WC predicts that hexagonal Mg3Y3PtCu2 (space group P-62m) (at 2 GPa) has a density of states within about 0.2 eV of the Fermi level of 0.996 states/eV per atom. OFR2 gives tetragonal Pb2HgSeTe2 (space group I4/mmm) a density of states within about 0.2 eV of the Fermi level of 0.214 states/eV per atom. PBEsol predicts that NbWRu2Rh2 (space group Imm2) (on the lattice of NbWRu2Co2) has a density of states within about 0.2 eV of the Fermi level of 1.088 states/eV per atom. HSE06+D3(BJ) predicts that AuSnBi (space group R-3m) has a density of states within about 0.2 eV of the Fermi level of 0.356 states/eV per atom. r²SCAN+SOC gives rhombohedral NbW6Al (space group R-3m) a density of states within about 0.2 eV of the Fermi level of 0.518 states/eV per atom. rMS-RPBEl predicts that tetragonal CaIr2In2 (space group I4/mmm) (started as I4/mmm) has a density of states within about 0.2 eV of the Fermi level of 0.444 states/eV per atom and an energy relative to the Fmmm structure of 1.62 meV/atom. vdW-DF-C09 gives tetragonal HfIr5In4 (space group P4/mmm) a density of states within about 0.2 eV of the Fermi level of 0.303 states/eV per atom. r2SCAN predicts that trigonal dimolybdenum nitride (space group P-31m) has a density of states within about 0.2 eV of the Fermi level of 0.626 states/eV per atom, a shear modulus (Hill average) of 126.3 GPa, a Young's modulus (Hill average) of 334.0 GPa, an elastic constant C11 of 474.5 GPa, an elastic constant C12 of 169.6 GPa and an elastic constant C13 of 283.8 GPa. As measured, Mo2N (fcc, Fm-3m) has a Young's modulus of 401 GPa (film, nanoindentation). PBEsol predicts that tetragonal ZnRhSi2 (space group P4/nmm) (+1.5% uniaxial strain along [010]) has a density of states within about 0.2 eV of the Fermi level of 0.300 states/eV per atom, an energy relative to the unstrained cell of 1.232 meV/atom and a uniaxial stress, positive in tension of 1.620 GPa. r2SCAN predicts that Mo2O3 (space group R-3c) (+1% uniaxial strain along [11-20]) has a density of states within about 0.2 eV of the Fermi level of 0.143 states/eV per atom, an energy relative to the unstrained cell of 0.938 meV/atom and a uniaxial stress, positive in tension of 3.026 GPa. LAK gives monoclinic Sc6CN2 (space group C2/m) a density of states within about 0.2 eV of the Fermi level of 0.572 states/eV per atom. r2SCAN predicts that orthorhombic CoCu5Pd3 (space group Imm2) has a density of states within about 0.2 eV of the Fermi level of 0.431 states/eV per atom, a spin polarisation near the Fermi level of -29.05 % and a largest spin moment on one atom of 2.166 μB. r2SCAN predicts that monoclinic Ag4Sb (space group C2/m) has a density of states within about 0.2 eV of the Fermi level of 0.283 states/eV per atom, a shear modulus (Hill average) of 19.03 GPa, a Young's modulus (Hill average) of 53.22 GPa, a Poisson's ratio (Hill average) of 0.398, a longitudinal speed of sound in a polycrystal of 3.411 km/s and a transverse speed of sound in a polycrystal of 1.403 km/s. PBEsol predicts that NiRuCu3 (space group Imm2) has a density of states within about 0.2 eV of the Fermi level of 0.907 states/eV per atom. SG4 predicts that Tl2AsBi (space group I-42d) (-2.4% biaxial strain in the (110) plane) has a density of states within about 0.2 eV of the Fermi level of 0.170 states/eV per atom. r²SCAN+D3(BJ) gives orthorhombic Y2ScIrAl3Sn2 (space group Amm2) a density of states within about 0.2 eV of the Fermi level of 0.257 states/eV per atom. vdW-DF2 predicts that orthorhombic CaCuO2 (space group Cmmm) (at 8 GPa) has a density of states within about 0.2 eV of the Fermi level of 0.270 states/eV per atom. PBEsol predicts that tetragonal Hf2OCl5 (space group I4/mmm) (+2% biaxial strain in the (001) plane) has a density of states within about 0.2 eV of the Fermi level of 0.334 states/eV per atom, an energy relative to the unstrained cell of 9.750 meV/atom and a mean in-plane stress, positive in tension of 2.870 GPa. LDA gives tetragonal Mo2B (space group I4/mcm) (+0.5% uniaxial strain along [001]) a density of states within about 0.2 eV of the Fermi level of 0.715 states/eV per atom. PBEsol gives orthorhombic TaRh2 (space group Cmmm) (-0.75% biaxial strain in the (100) plane) a density of states within about 0.2 eV of the Fermi level of 0.497 states/eV per atom, an energy relative to the unstrained cell of 2.090 meV/atom and a mean in-plane stress, positive in tension of -2.958 GPa. WC gives trigonal Hf2Zr2CN3 (space group P3m1) (+3% biaxial strain in the (0001) plane) a density of states within about 0.2 eV of the Fermi level of 0.260 states/eV per atom. rev-vdW-DF2 gives orthorhombic WTiTe4 (space group Cmm2) a density of states within about 0.2 eV of the Fermi level of 0.680 states/eV per atom. LAK gives hafnium indium carbide MAX phase a density of states within about 0.2 eV of the Fermi level of 0.230 states/eV per atom. PBEsol+SOC gives rhombohedral VAu (space group R-3m) (remark: doubtful) a density of states within about 0.2 eV of the Fermi level of 1.216 states/eV per atom.